Simulation summary

r²SCAN predicts that cubic Al1 Ba2 O6 Os1 [Fm-3m] has a heat of formation of -2.55 eV per atom.
r²SCAN predicts that hexagonal Ni3 S1 Se2 [P6<sub>3</sub>/mmc] has a heat of formation of -0.38 eV per atom.